We ran r2SCAN meta-GGA on RhSb3 (Im-3) and found that its magnetic moment is 0.0 μB/atom.
When tetragonal Pd15Sb (No. 123) is calculated with r2SCAN meta-GGA (remark: the magnetic order is undecided), the magnetic moment is 0.2 μB/atom.
When rhombohedral LiTaN2 (No. 166) is calculated with r2SCAN meta-GGA, the magnetic moment is 0.0 μB/atom.
When orthorhombic Ca3Cr2O7 (No. 36) is calculated with r2SCAN meta-GGA, the magnetic moment is 0.0 μB/atom.
When triclinic Lu7Y8MnO16(O2)8 (No. 1) is calculated with r2SCAN meta-GGA (remark: the magnetic order is undecided), the magnetic moment is 0.1 μB/atom.
When trigonal Ta2NiS4 (No. 164) is calculated with r2SCAN+rVV10, the magnetic moment is 0.0 μB/atom.
We ran r2SCAN+rVV10 on Sr3Hf2O7 (Pbcn) and found that its magnetic moment is 0.0 μB/atom.
We ran r2SCAN meta-GGA on Hf5Al3C (P63/mcm) and found that its magnetic moment is 0.0 μB/atom.
We ran r2SCAN meta-GGA on hexagonal Ni6Si2B (No. 189) and found that its magnetic moment is 0.0 μB/atom.
When hexagonal Yb3Ge5 (No. 189) is calculated with r2SCAN meta-GGA, the magnetic moment is 0.0 μB/atom.
When Tl2ZnSiTe4 (I-42m) is calculated with r2SCAN+rVV10, the magnetic moment is 0.0 μB/atom.
We ran r2SCAN meta-GGA on monoclinic Sr5Ga6O14 (No. 14) and found that its magnetic moment is 0.0 μB/atom.
When Zr7O11N2 (P1) is calculated with r2SCAN meta-GGA, the magnetic moment is 0.0 μB/atom.
We ran r2SCAN meta-GGA on Y3Fe2Ru4 (P-1) and found that its magnetic moment is 0.7 μB/atom.
When orthorhombic Ba2SrPd (No. 71) is calculated with r2SCAN meta-GGA, the magnetic moment is 0.0 μB/atom.
When SiC6P2H18Cl4 (P21/c) is calculated with r2SCAN+rVV10, the magnetic moment is 0.0 μB/atom.
When monoclinic Nb5Mo5Si6 (No. 8) is calculated with r2SCAN meta-GGA, the magnetic moment is 0.0 μB/atom.
We ran r2SCAN meta-GGA on monoclinic Ni3Sn4 (No. 12) and found that its magnetic moment is 0.0 μB/atom.
When trigonal ThAl4C4 (No. 164) is calculated with r2SCAN meta-GGA, the magnetic moment is 0.0 μB/atom.
We ran r2SCAN+rVV10 on CaZrBi (P4/nmm) and found that its magnetic moment is 0.0 μB/atom.
When half-Heusler lanthanum platinum bismuthide (No. 216) is calculated with r2SCAN meta-GGA, the magnetic moment is 0.0 μB/atom.
We ran r2SCAN meta-GGA on monoclinic Nb2NiSi2 (No. 12) and found that its magnetic moment is 0.0 μB/atom.
We ran r2SCAN meta-GGA on trigonal Ag7Au2 (No. 162) and found that its magnetic moment is 0.0 μB/atom.
We ran r2SCAN meta-GGA on ScSF (Cmcm) and found that its magnetic moment is 0.0 μB/atom.